Calculated properties

a shorted capacitor of polar (Pca21) Hf0.5Zr0.5O2 (001) between W(110) electrodes (8 cation planes thick, ordered alloy, bcc W strained to fit the film, abrupt single-domain model, polarization counted from cubic fluorite, with Ta in place of the metal of the electrode's first plane at its top interface, at the bottom electrode) was studied in r2SCAN+rVV10 (remark: this method missed its lab check; includes any change in the interface's bonding), where its change in the electron barrier on polarization switching (pointing away from the electrode minus toward it) equals -0.54 eV and its effective screening length equals -0.041 Å.
a shorted FeCAP made of (001)-oriented Pca21 HfO2 and W(110) electrodes (8 cation planes thick, bcc W strained to fit the film, abrupt single-domain model, polarization counted from cubic fluorite, with 1 O added for each outermost cation at its top interface, at the bottom electrode) was studied in PBEsol with a finer k-mesh on r2SCAN+rVV10 geometries (remark: the same calculation in r2SCAN+rVV10 missed its lab check; includes any change in the interface's bonding), where its change in the electron barrier on polarization switching (pointing away from the electrode minus toward it) equals -0.52 eV.
a VN(001)/P4mm-PbZr0.5Ti0.5O3(001)/VN(001) capacitor under short-circuit boundary conditions (17 cation planes thick, ending in PbO, ordered alloy, rock-salt VN strained to fit the film, abrupt single-domain model) was studied in r2SCAN+rVV10 (remark: this method missed its lab check; carriers spilled into the film in r2SCAN+rVV10, so barriers and fields reflect a pinned band edge, not the interface; includes any change in the interface's bonding), where its change in the electron barrier on polarization switching (pointing away from the electrode minus toward it) equals -0.76 eV and its effective screening length equals -0.037 Å.
Within PBEsol on r2SCAN+rVV10 geometries, a shorted FeCAP made of (001)-oriented Pca21 Hf0.5Zr0.5O2 and (111)-oriented, titanium-terminated TiN electrodes (8 cation planes thick, ordered alloy, rock-salt TiN strained to fit the film, abrupt single-domain model, polarization counted from cubic fluorite, with Nb in place of the metal of the electrode's first plane at its top interface, at the top electrode) (remark: the same calculation in r2SCAN+rVV10 missed its lab check; includes any change in the interface's bonding) is found to have a change in the electron barrier on polarization switching (pointing away from the electrode minus toward it) of -0.76 eV.
a Pca2_1 Hf0.5Zr0.5O2(001) ferroelectric capacitor with Si-terminated CoSi2(001) electrodes under short-circuit boundary conditions (8 cation planes thick, ordered alloy, fluorite-type CoSi2 strained to fit the film, abrupt single-domain model, polarization counted from cubic fluorite, with 1 O added for each outermost cation at its top interface, at the bottom electrode) was studied in PBEsol on r2SCAN+rVV10 geometries (remark: the same calculation in r2SCAN+rVV10 missed its lab check; the electrode is strained by up to 5.1%; an electrode reconstructed; includes any change in the interface's bonding), where its change in the electron barrier on polarization switching (pointing away from the electrode minus toward it) equals -0.03 eV.
a shorted capacitor of polar (Pca21) Hf0.5Zr0.5O2 (111) between Pt(111) electrodes (6 cation planes thick, ordered alloy, fcc Pt strained to fit the film, abrupt single-domain model, polarization counted from cubic fluorite, with La in place of all the outermost cations and 1/2 O removed for each outermost cation at its top interface, at the bottom electrode) was studied in PBEsol on r2SCAN+rVV10 geometries (remark: the same calculation in r2SCAN+rVV10 missed its lab check; an electrode reconstructed; includes any change in the interface's bonding), where its change in the electron barrier on polarization switching (pointing away from the electrode minus toward it) equals 0.10 eV.
a shorted MIM capacitor with a wurtzite AlN(0001) dielectric and Pt(111) electrodes (8 cation planes thick, fcc Pt strained to fit the film, abrupt single-domain model, with 1/3 H added for each outermost cation at its top interface, at the bottom electrode) was studied in r2SCAN+rVV10 (remark: this method missed its lab check; an electrode reconstructed; includes any change in the interface's bonding), where its change in the electron barrier on polarization switching (pointing away from the electrode minus toward it) equals 0.01 eV and its effective screening length equals 0.000 Å.
Within LDA on r2SCAN+rVV10 geometries, (0001)-oriented wurtzite Zn0.67Mg0.33O between short-circuited hafnium-terminated HfN(111) electrodes (single-domain film 8 cation planes thick, less abundant cation ordered in zigzag chains, HfN in the rock-salt structure strained to match the film) (remark: the same calculation in r2SCAN+rVV10 missed its lab check; an interface reacted; carriers spilled into the film in r2SCAN+rVV10, so barriers and fields reflect a pinned band edge, not the interface; includes any change in the interface's bonding) is found to have a change in the electron barrier on polarization switching (pointing away from the electrode minus toward it) of 0.70 eV.
Within r2SCAN+rVV10, a shorted FeCAP made of (001)-oriented Pca21 HfO2 and Mo(110) electrodes (8 cation planes thick, bcc Mo strained to fit the film, abrupt single-domain model, polarization counted from cubic fluorite, with 1/2 O added and 1/2 H added for each outermost cation at its top interface, at the top electrode) (remark: this method missed its lab check; includes any change in the interface's bonding) is found to have a change in the electron barrier on polarization switching (pointing away from the electrode minus toward it) of 0.24 eV and an effective screening length of 0.019 Å.
Within LDA on r2SCAN+rVV10 geometries, a shorted FeCAP made of (001)-oriented Pca21 Hf0.5Zr0.5O2 and (100)-oriented, oxygen-terminated IrO2 electrodes (10 cation planes thick, ordered alloy, rutile IrO2 strained to fit the film, abrupt single-domain model, polarization counted from cubic fluorite) (remark: the same calculation in r2SCAN+rVV10 missed its lab check; includes any change in the interface's bonding) is found to have a change in the electron barrier on polarization switching (pointing away from the electrode minus toward it) of 1.90 eV.
(0001)-oriented wurtzite Al0.67Sc0.33N between short-circuited titanium-terminated TiN(111) electrodes (8 cation planes thick, ordered alloy with zigzag chains of the rarer cation, rock-salt TiN strained to fit the film, abrupt single-domain model, with Nb in place of the metal of the electrode's first plane at its top interface, at the bottom electrode) was studied in PBEsol with a finer k-mesh on r2SCAN+rVV10 geometries (remark: the same calculation in r2SCAN+rVV10 missed its lab check; the electrode is strained by up to 5.6%; includes any change in the interface's bonding), where its change in the electron barrier on polarization switching (pointing away from the electrode minus toward it) equals -0.98 eV.
a short-circuited capacitor of orthorhombic Pca2_1 Hf0.5Zr0.5O2(001) with TaC(001) electrodes (d = 8 cation planes, ordered cation sublattice, B1-phase TaC strained to be commensurate with the film, one domain, abrupt junctions, P referred to the cubic fluorite parent phase) was studied in PBEsol with a finer k-mesh on r2SCAN+rVV10 geometries (remark: the same calculation in r2SCAN+rVV10 missed its lab check; the electrode is strained by up to 5.3%; includes any change in the interface's bonding), where its change in the electron barrier on polarization switching (pointing away from the electrode minus toward it) equals 1.44 eV.
Within RPBE on r2SCAN+rVV10 geometries, a shorted FeCAP made of (001)-oriented Pca21 Hf0.5Zr0.5O2 and (111)-oriented, tantalum-terminated TaN electrodes (8 cation planes thick, ordered alloy, rock-salt TaN strained to fit the film, abrupt single-domain model, polarization counted from cubic fluorite, with 1/2 F added for each outermost cation at its top interface, at the bottom electrode) (remark: the same calculation in r2SCAN+rVV10 missed its lab check; an electrode reconstructed; includes any change in the interface's bonding) is found to have a change in the electron barrier on polarization switching (pointing away from the electrode minus toward it) of -0.74 eV.
a wurtzite-phase ZnO (0001) layer between two grounded W-terminated WN (0001) contacts (8 cation planes thick, NiAs-type WN strained to fit the film, single domain) was studied in RPBE on r2SCAN+rVV10 geometries (remark: the same calculation in r2SCAN+rVV10 missed its lab check; an interface reacted; carriers spilled into the film in r2SCAN+rVV10, so barriers and fields reflect a pinned band edge, not the interface; includes any change in the interface's bonding), where its change in the electron barrier on polarization switching (pointing away from the electrode minus toward it) equals 1.46 eV.
Within r2SCAN+rVV10, a shorted FeCAP made of (001)-oriented Pca21 Hf0.5Zr0.5O2 and Mo(110) electrodes (8 cation layers thick, ordered alloy, bcc Mo strained to match the film, abrupt interfaces, single domain, polarization referenced to cubic fluorite) (remark: this method missed its lab check; includes any change in the interface's bonding) is found to have a change in the electron barrier on polarization switching (pointing away from the electrode minus toward it) of 0.08 eV and an effective screening length of 0.007 Å.
Within LDA on r2SCAN+rVV10 geometries, (0001)-oriented wurtzite Ga0.67Sc0.33N between short-circuited hafnium-terminated HfN(111) electrodes (single-domain film 8 cation planes thick, less abundant cation ordered in zigzag chains, HfN in the rock-salt structure strained to match the film) (remark: the same calculation in r2SCAN+rVV10 missed its lab check; an interface reacted; sensitive to the k-mesh; includes any change in the interface's bonding) is found to have a change in the electron barrier on polarization switching (pointing away from the electrode minus toward it) of 0.26 eV.
Within r2SCAN+rVV10, a shorted Pt(111)/w-Al0.67Sc0.33N(0001)/Pd(111) stack, listed bottom/film/top (8 cation planes thick, ordered alloy with zigzag chains of the rarer cation, fcc Pt and fcc Pd strained to fit the film, abrupt single-domain model, at the top electrode) (remark: this method missed its lab check; includes any change in the interface's bonding) is found to have a change in the electron barrier on polarization switching (pointing away from the electrode minus toward it) of 0.25 eV and an effective screening length of 0.011 Å.
a shorted capacitor of polar (Pca21) Hf0.5Zr0.5O2 (001) between O-ended RuO2(100) electrodes (8 cation planes thick, ordered alloy, rutile RuO2 strained to fit the film, abrupt single-domain model, polarization counted from cubic fluorite, with 1 O added for each outermost cation at its top interface, at the bottom electrode) was studied in spin-polarized r2SCAN+rVV10 on geometries relaxed without spin (remark: the same calculation in r2SCAN+rVV10 missed its lab check; carriers spilled into the film in r2SCAN+rVV10, so barriers and fields reflect a pinned band edge, not the interface; sensitive to spin; includes any change in the interface's bonding), where its change in the electron barrier on polarization switching (pointing away from the electrode minus toward it) equals 1.74 eV.
Within PBEsol on r2SCAN+rVV10 geometries, a shorted PbZr0.5Ti0.5O3-based FeCAP (P4mm phase, (001) orientation) with Rh(001) electrodes (17 metal-cation planes, (Zr,Ti)O2-ended, ordered alloy, fcc Rh coherently strained to the film, abrupt and single-domain) (remark: the same calculation in r2SCAN+rVV10 missed its lab check; the electrode is strained by up to 6.0%; includes any change in the interface's bonding) is found to have a change in the electron barrier on polarization switching (pointing away from the electrode minus toward it) of 0.87 eV.
Within RPBE on r2SCAN+rVV10 geometries, a shorted capacitor of polar (Pca21) Hf0.5Zr0.5O2 (111) between Ru(0001) electrodes (6 cation planes thick, ordered alloy, hcp Ru strained to fit the film, abrupt single-domain model, polarization counted from cubic fluorite, with Mo in place of all the outermost cations and 1 O added for each outermost cation at its top interface, at the top electrode) (remark: the same calculation in r2SCAN+rVV10 missed its lab check; rough, as the potential in the film isn't linear; includes any change in the interface's bonding) is found to have a change in the electron barrier on polarization switching (pointing away from the electrode minus toward it) of 0.17 eV.
a shorted capacitor of polar (Pca21) HfO2 (111) between Ru(0001) electrodes (10 cation planes thick, hcp Ru strained to fit the film, abrupt single-domain model, polarization counted from cubic fluorite) was studied in RPBE on r2SCAN+rVV10 geometries (remark: the same calculation in r2SCAN+rVV10 missed its lab check; includes any change in the interface's bonding), where its change in the electron barrier on polarization switching (pointing away from the electrode minus toward it) equals -0.25 eV.
Within LDA on r2SCAN+rVV10 geometries, a shorted Hf0.5Zr0.5O2-based FeCAP (Pca21 phase, (111) orientation) with Rh(111) electrodes (single-domain ordered-alloy film of 10 cation layers, abrupt interfaces, fcc-Rh coherently strained to the film, cubic fluorite as the polarization reference) (remark: the same calculation in r2SCAN+rVV10 missed its lab check; includes any change in the interface's bonding) is found to have a change in the electron barrier on polarization switching (pointing away from the electrode minus toward it) of -0.09 eV.
a RuAl(110)/Pca2_1-Hf0.5Zr0.5O2(001)/RuAl(110) heterostructure under short-circuit boundary conditions (8 cation planes thick, ordered alloy, CsCl-type RuAl strained to fit the film, abrupt single-domain model, polarization counted from cubic fluorite, with 1/2 O removed for each outermost cation at its top interface, at the top electrode) was studied in PBEsol with a finer k-mesh on r2SCAN+rVV10 geometries (remark: the same calculation in r2SCAN+rVV10 missed its lab check; includes any change in the interface's bonding), where its change in the electron barrier on polarization switching (pointing away from the electrode minus toward it) equals -0.19 eV.
Within PBEsol with a finer k-mesh on r2SCAN+rVV10 geometries, a shorted FeCAP made of (001)-oriented Pca21 ZrO2 and Mo(110) electrodes (8 cation planes thick, bcc Mo strained to fit the film, abrupt single-domain model, polarization counted from cubic fluorite, with 1/2 F added for each outermost cation at its top interface, at the bottom electrode) (remark: the same calculation in r2SCAN+rVV10 missed its lab check; includes any change in the interface's bonding) is found to have a change in the electron barrier on polarization switching (pointing away from the electrode minus toward it) of -0.02 eV.
Within r2SCAN+rVV10, a shorted capacitor of wurtzite Zn0.67Mg0.33O (0001) between Al-ended NiAl(001) electrodes (8 cation planes thick, ordered alloy with zigzag chains of the rarer cation, CsCl-type NiAl strained to fit the film, single domain) (remark: this method missed its lab check; an interface reacted; sensitive to the k-mesh; carriers spilled into the film in r2SCAN+rVV10, so barriers and fields reflect a pinned band edge, not the interface; includes any change in the interface's bonding) is found to have a change in the electron barrier on polarization switching (pointing away from the electrode minus toward it) of -0.44 eV and an effective screening length of -0.023 Å.
a shorted FeCAP made of (001)-oriented Pca21 ZrO2 and (111)-oriented, titanium-terminated TiN electrodes (8 cation planes thick, rock-salt TiN strained to fit the film, abrupt single-domain model, polarization counted from cubic fluorite, with 1/2 O removed for each outermost cation at its top interface, at the bottom electrode) was studied in spin-polarized r2SCAN+rVV10 on geometries relaxed without spin (remark: the same calculation in r2SCAN+rVV10 missed its lab check; a band edge is near the Fermi level in r2SCAN+rVV10, so carriers may spill into the film; electrons in the film probably pin an interface's barrier; includes any change in the interface's bonding), where its change in the electron barrier on polarization switching (pointing away from the electrode minus toward it) equals 0.24 eV.
Within PBEsol with a finer k-mesh on r2SCAN+rVV10 geometries, a shorted FeCAP made of (001)-oriented Pca21 ZrO2 and Cu(111) electrodes (single-domain slab with 8 cation planes, fcc copper strained to fit it, atomically abrupt interfaces, polarization measured from the cubic fluorite structure) (remark: the same calculation in r2SCAN+rVV10 missed its lab check; includes any change in the interface's bonding) is found to have a change in the electron barrier on polarization switching (pointing away from the electrode minus toward it) of -0.67 eV.
Within spin-polarized r2SCAN+rVV10 on geometries relaxed without spin, tetragonal-phase (P4mm) PbTiO3(001) with RuO2-terminated SrRuO3(001) top and bottom contacts shorted together (17 cation planes thick, ending in PbO, cubic perovskite SrRuO3 strained to fit the film, abrupt single-domain model, with Ca in place of all the outermost cations at its top interface, at the top electrode) (remark: the same calculation in r2SCAN+rVV10 missed its lab check; sensitive to spin; a band edge is near the Fermi level in r2SCAN+rVV10, so carriers may spill into the film; includes any change in the interface's bonding) is found to have a change in the electron barrier on polarization switching (pointing away from the electrode minus toward it) of 1.45 eV.
Within PBEsol with a finer k-mesh on r2SCAN+rVV10 geometries, a shorted capacitor of wurtzite Zn0.67Mg0.33O (0001) between W-ended WN(0001) electrodes (8 cation planes thick, ordered alloy with zigzag chains of the rarer cation, NiAs-type WN strained to fit the film, single domain) (remark: the same calculation in r2SCAN+rVV10 missed its lab check; an interface reacted; carriers spilled into the film in r2SCAN+rVV10, so barriers and fields reflect a pinned band edge, not the interface; includes any change in the interface's bonding) is found to have a change in the electron barrier on polarization switching (pointing away from the electrode minus toward it) of 0.20 eV.
Within PBEsol with a finer k-mesh on r2SCAN+rVV10 geometries, a shorted capacitor of polar (Pca21) Hf0.5Zr0.5O2 (001) between N-ended WN(0001) electrodes (8 cation planes thick, ordered alloy, NiAs-type WN strained to fit the film, abrupt single-domain model, polarization counted from cubic fluorite) (remark: the same calculation in r2SCAN+rVV10 missed its lab check; the electrode is strained by up to 7.2%; the relaxation didn't fully converge; an electrode reconstructed; includes any change in the interface's bonding) is found to have a change in the electron barrier on polarization switching (pointing away from the electrode minus toward it) of -1.78 eV.
Within r2SCAN+rVV10, a shorted PbZr0.5Ti0.5O3-based FeCAP (P4mm phase, (001) orientation) with Ir(001) electrodes (17 metal-cation planes, (Zr,Ti)O2-ended, ordered alloy, fcc Ir coherently strained to the film, abrupt and single-domain) (remark: this method missed its lab check; carriers spilled into the film in r2SCAN+rVV10, so barriers and fields reflect a pinned band edge, not the interface; includes any change in the interface's bonding) is found to have a change in the electron barrier on polarization switching (pointing away from the electrode minus toward it) of 1.26 eV and an effective screening length of 0.076 Å.
a shorted FeCAP made of (001)-oriented Pca21 ZrO2 and W(110) electrodes (8 cation planes thick, bcc W strained to fit the film, abrupt single-domain model, polarization counted from cubic fluorite, with 1/2 O added for each outermost cation at its top interface, at the top electrode) was studied in PBEsol with a finer k-mesh on r2SCAN+rVV10 geometries (remark: the same calculation in r2SCAN+rVV10 missed its lab check; includes any change in the interface's bonding), where its change in the electron barrier on polarization switching (pointing away from the electrode minus toward it) equals 0.21 eV.